DFT (r2SCAN) predicts that SrCuGaGe2 (I-4m2) has a Cu 3d PDOS per atom integrated over occupied states of 9.8, an occupied Cu 3d band center relative to the Fermi level of -3.32 eV, a Ga 4s PDOS per atom integrated over occupied states of 1.2, an occupied Ga 4s band center relative to the Fermi level of -7.18 eV, a Ga 4p PDOS per atom integrated over occupied states of 2.2 and an occupied Ga 4p band center relative to the Fermi level of -4.72 eV.